Simulation summary

MgCdIn4Se8 in F-43m was studied in r²SCAN, where its electron effective mass m* equals 0.09 m_e.
Hf1 O8 Si2 Zr1 in I-4m2 was studied in GGA-PBE (remark: doubtful), where its electron effective mass m* equals 2.09 m_e.
lead(II) titanate (PbTiO3) in R32 was studied in GGA-PBE, where its electron effective mass m* equals 0.44 m_e.
YSc2In2N5 in R-3m (-0.8% biaxial strain in the (0001) plane) was studied in GGA-PBEsol, where its electron effective mass m* equals 0.33 m_e.
Within PBEsol+D3(BJ), ordered GaTe0.25Se0.75 in P3m1 is found to have an electron effective mass m* of 0.08 m_e.
La1 Lu1 Nb1 O8 Ta1 in P2 (under biaxial strain of -1% in the (010) plane) was studied in GGA-PBEsol, where its electron effective mass m* equals 2.21 m_e.
Within GGA-PBEsol, Hg1 S3 Zn2 in P3m1 ((0001)-plane biaxial strain: +1%, cell clamped out of plane) is found to have an electron effective mass m* of 0.09 m_e.
GaAlP2 in R3m (+3% uniaxial strain along [1-100], other dimensions held) was studied in GGA-PBE, where its electron effective mass m* equals 0.13 m_e.
beta-mercury(I) molybdate (uniaxial strain ε = +1.6% along [001]) was studied in r²SCAN+D3(BJ) (remark: doubtful), where its electron effective mass m* equals 1.08 m_e.
Ga2AsCl in Pmn21 (-1% biaxial strain in the (001) plane) was studied in GGA-PBEsol (remark: doubtful), where its electron effective mass m* equals 0.46 m_e.
La2YLuO6 in P3m1 (+0.5% uniaxial strain along [11-20]) was studied in revPBE (remark: doubtful), where its electron effective mass m* equals 1.77 m_e.
Bi1 O6 Pb2 Ta1 in Pmm2 was studied in GGA-PBE, where its electron effective mass m* equals 0.55 m_e.